Simulation summary

Q: What does r²SCAN give for MgNiSi<sub>2</sub> (Cmcm, #63)?
A: The mean atoms-in-molecules (AIM) basin volume for Mg is 5.5 Å3, the mean atoms-in-molecules (AIM) basin volume for Ni is 15.5 Å3 and the mean atoms-in-molecules (AIM) basin volume for Si is 17.2 Å3.

Task: estimate the HSE result for La<sub>4</sub>GeTe<sub>3</sub> (I4/mmm, #139).
Answer: computed energy gap 0.00 eV

Q: What does r²SCAN give for Ba<sub>5</sub>Ga<sub>5</sub>Si (P-6m2, #187)?
A: The CIE 1976 lightness is 76, the a* is 1, the b* is 2 and the CIE 1976 a,b chroma is 3.

Q: What does r²SCAN give for ZrV4Mn5 (P4/mmm)?
A: The reflectivity at 450 nm is 48 %, the reflectivity at 550 nm is 47 %, the reflectivity at 633 nm is 49 % and the reflectivity at 650 nm is 49 %.

Q: What does r2SCAN+rVV10 give for In<sub>5</sub>SnBi<sub>4</sub> (P4/mmm, #123)?
A: The average volume per atom is 28.7 Å^3/atom.

Q: What does r2SCAN shifted to the HSE06 gap give for CuHg<sub>2</sub>GaS<sub>4</sub> (I-4, #82)?
A: The refractive index in the long-wavelength limit is 2.87, the clamped-ion dielectric permittivity ε(∞) is 8.22, the refractive index at 589 nm is 2.90, the birefringence Δn at long wavelengths is 0.084, the birefringence Δn at 589 nm is 0.060 and the threshold energy for direct absorption of 1 per micrometer is 0.99 eV.

Q: What does r2SCAN+rVV10 shifted to the HSE06 gap give for Tl2TcBr5Cl (I4mm)?
A: The computed E<sub>onset</sub> − E<sub>g</sub> is 0.28 eV, the threshold energy for direct absorption of 10 per micrometer is 2.86 eV, the absorption coefficient at 589 nm from direct transitions is 0.00 per μm and the photovoltaic efficiency limit of a 0.5 μm film from direct optical transitions is 8.5 %.

Task: estimate the r²SCAN result for EuCr<sub>2</sub>As<sub>2</sub> (I4/mmm, #139).
Answer: orbital-resolved DOS at E<sub>F</sub> for Eu 5d (eV⁻¹ per Eu atom) 0.23, orbital-resolved DOS at E<sub>F</sub> for Eu 4f (eV⁻¹ per Eu atom) 0.96, orbital-resolved DOS at E<sub>F</sub> for Cr 3d (eV⁻¹ per Cr atom) 0.72, orbital-resolved DOS at E<sub>F</sub> for As 4s (eV⁻¹ per As atom) 0.035 and orbital-resolved DOS at E<sub>F</sub> for As 4p (eV⁻¹ per As atom) 0.32

Task: estimate the r²SCAN result for Ba<sub>3</sub>SrMg<sub>2</sub>Te<sub>2</sub>O<sub>12</sub> (R3m, #160).
Answer: average Bader charge of Ba 1.58 e, average Bader charge of Sr 1.65 e, average Bader charge of Mg 1.78 e, average Bader charge of Te 3.42 e and average Bader charge of O -1.40 e

Q: What does HSE give for FeAu<sub>2</sub>ScO<sub>6</sub> (C2/c, #15)?
A: The computed minimum vertical gap between the valence and conduction bands is 2.11 eV and the computed E<sub>g</sub>^SOC is 2.11 eV.

Q: What does r²SCAN give for AgZn8Ga6 (R-3)?
A: The CIE 1976 lightness is 94, the a* is 0.00, the b* is 0.00 and the CIE 1976 a,b chroma is 0.00.

Q: What does r²SCAN give for YCdIn (P63mc)?
A: The Im ε<sub>inter</sub> at ħω = 3 eV is 16 and the Im ε<sub>inter</sub> at ħω = 5 eV is 6.6.

Task: estimate the r2SCAN+rVV10 result for Ga<sub>2</sub>Te<sub>2</sub>Se (Cc, #9).
Answer: valence-band separation E<sub>v1</sub> − E<sub>v2</sub> 0.56 eV

Task: estimate the r²SCAN result for K4RhO5 (I4).
Answer: average volume per atom 17.3 Å^3/atom

Task: estimate the r²SCAN result for Mg<sub>12</sub>Zn<sub>6</sub>Ga (R-3, #148).
Answer: hyperbolic bandwidth 0.00 eV and avg. Im ε<sub>inter</sub> for λ from 800 to 2500 nm 87

Task: estimate the r2SCAN + SOC result for Li<sub>2</sub>TaNbRu<sub>2</sub>Si<sub>2</sub> (P-4m2, #115).
Answer: electronic band gap at the r2SCAN+SOC level 0.48 eV

Q: What does r2SCAN+rVV10 give for AcCl<sub>3</sub> (P6<sub>3</sub>/m, #176)?
A: The hole effective mass in the ab plane is 3.5 m_0 and the hole effective mass along c is 1.8 m_0.

Q: What does r²SCAN give for K<sub>2</sub>Th(AsO<sub>4</sub>)<sub>2</sub> (P2<sub>1</sub>/c, #14)?
A: The energy above the hull (EAH) is 0.0 meV/atom, the energy of cohesion is 5.09 eV/atom, the ρ<sub>calc</sub> is 4.94 g/cm^3 and the energy of formation including the spin-orbit interaction is -2.316 eV/atom.

Task: estimate the r2SCAN+rVV10 result for C<sub>24</sub>H<sub>23</sub>BrO<sub>3</sub> (P1, #1).
Answer: C–H nearest-neighbor distance 1.08 Å, C–O nearest-neighbor distance 1.21 Å, closest C–C contact distance 1.37 Å and C–Br nearest-neighbor distance 1.98 Å

Task: estimate the r²SCAN result for Sr6Ag16N (Im-3m).
Answer: occupation n_4d per Ag atom 9.9, silver 4d band centre (filled states only, Fermi level at zero) -4.97 eV, occupation n_2p per N atom 4.8 and nitrogen 2p band centre (filled states only, Fermi level at zero) -2.12 eV

Q: What does r²SCAN give for Ti<sub>6</sub>CP<sub>2</sub> (C2/m, #12)?
A: The mean atoms-in-molecules (AIM) basin volume for Ti is 11.9 Å3, the mean atoms-in-molecules (AIM) basin volume for C is 13.2 Å3 and the mean atoms-in-molecules (AIM) basin volume for P is 20.9 Å3.

Q: What does r²SCAN give for BaPt<sub>5</sub>Si<sub>12</sub> (C2/m, #12)?
A: The density of states at the Fermi level is 0.17 per eV per atom.

Task: estimate the r²SCAN result for Ba<sub>2</sub>SnIr<sub>3</sub>O<sub>12</sub> (C2, #5).
Answer: energy above the hull (EAH) 86 meV/atom, energy of cohesion 4.98 eV/atom, ρ<sub>calc</sub> 7.44 g/cm^3 and energy of formation including the spin-orbit interaction -1.512 eV/atom

Task: estimate the r²SCAN result for Li<sub>2</sub>RuO<sub>4</sub> (P4<sub>1</sub>22, #91).
Answer: μ_0M_s 0.32 T and spin polarisation P(E<sub>F</sub>) 100 %